Crystal & Symmetry & System & Method & Remark & Result \\
\hline
cubic carbon (C) & Fd$\bar{3}$m & Ti$_\text{i}$ defect, charge state q = 0 & DFT (PBEsol) & from a small supercell, whose images affect the defect strongly & on-site spring constant k$_{min}$ of titanium in the most compliant direction 53.9 eV/Å²; Ti self-force constant in the principal direction of intermediate stiffness 53.9 eV/Å²; on-site force constant of Ti along the stiffest direction 104 eV/Å² \\
rhombohedral indium gallium zinc oxide (ZnInGaO$_{4}$) & R3m & Ti$_\text{Zn}$ defect, ordered structure, +2 charge state & DFT (PBEsol) & its small supercell probably lowers the symmetry & on-site spring constant k$_{min}$ of titanium in the most compliant direction 25.1 eV/Å²; Ti self-force constant in the principal direction of intermediate stiffness 30.1 eV/Å²; on-site force constant of Ti along the stiffest direction 30.2 eV/Å² \\
aluminum nitride (AlN) & - & Ti$_\text{Al}$ defect, in the q = +1 charge state & DFT (PBEsol) & - & on-site spring constant k$_{min}$ of titanium in the most compliant direction 24.5 eV/Å²; Ti self-force constant in the principal direction of intermediate stiffness 30.3 eV/Å²; on-site force constant of Ti along the stiffest direction 30.3 eV/Å² \\
gallium nitride (GaN) & - & Ti$_\text{Ga}$ defect, in the q = +1 charge state & DFT (r2SCAN) & - & on-site spring constant k$_{min}$ of titanium in the most compliant direction 25.2 eV/Å²; Ti self-force constant in the principal direction of intermediate stiffness 28.1 eV/Å²; on-site force constant of Ti along the stiffest direction 28.1 eV/Å² \\
B3 aluminum phosphide & - & Ti$_\text{Al}$ defect, in the q = +1 charge state & DFT (r2SCAN) & - & on-site IFC of Ti (isotropic) 13.7 eV/Å² \\
beta-Si3N4 & P63/m & Ti on Si's site, neutral & DFT (r2SCAN) & - & on-site spring constant k$_{min}$ of titanium in the most compliant direction 27.7 eV/Å²; Ti self-force constant in the principal direction of intermediate stiffness 32.6 eV/Å²; on-site force constant of Ti along the stiffest direction 39.0 eV/Å² \\
zinc-blende boron phosphide & - & Ti$_\text{B}$ defect, charge state +1, Ti relaxed off-center & hybrid DFT (HSE06) & from a small supercell, whose images affect the defect strongly & on-site spring constant k$_{min}$ of titanium in the most compliant direction 7.2 eV/Å²; Ti self-force constant in the principal direction of intermediate stiffness 26.6 eV/Å²; on-site force constant of Ti along the stiffest direction 26.6 eV/Å² \\
4H-silicon carbide & P6$_{3}$mc & Ti$_\text{Si}$ defect, neutral defect on a quasi-cubic Si site of the 4H lattice & DFT (r2SCAN) & - & on-site spring constant k$_{min}$ of titanium in the most compliant direction 21.0 eV/Å²; Ti self-force constant in the principal direction of intermediate stiffness 25.8 eV/Å²; on-site force constant of Ti along the stiffest direction 25.8 eV/Å² \\